First-principles data

1. cubic OsAl (space group Pm-3m), silicon diffusing by the vacancy mechanism, occupying the Al lattice site, associated with a missing Al atom: r²SCAN (remark: in the lowest pair an atom of Os has filled the Al vacancy and left its own site empty) Bader charge of Si in the lowest-energy configuration 1.01 e, m_Si, lowest-energy state 0 μB, defect relaxation volume in the ground state -2.9 Å^3, nearest silicon-osmium separation in the lowest-energy state 2.52 Å, nearest silicon-aluminum separation in the lowest-energy state 3.01 Å
2. decomposition of surface-bound CH₃N to surface-bound CH₃ and nitrogen adatom on Pt(111): harmonic transition-state theory on optB88-vdW//rev-vdW-DF2 (remark: the same calculation in rev-vdW-DF2 missed its lab check on barriers) log10(k_1/s⁻¹), forward step, T = 200 °C -5.0, log10(k_1/s⁻¹), forward step, T = 300 °C -1.8, log10(k_1/s⁻¹), forward step, T = 400 °C 0.5, log10 of the reverse rate coefficient in s⁻¹ per surface site at 300 °C, for unit coverages of the reacting species 0.2